First-principles data

Calculations on Pb2 Se3 Sr1 [Immm] with r²SCAN shifted to the HSE06 gap + spin-orbit coupling yield a refractive index at 589 nm (along a) of 4.08, a refractive index at 589 nm (along b) of 4.20 and a refractive index at 589 nm (along c) of 3.93.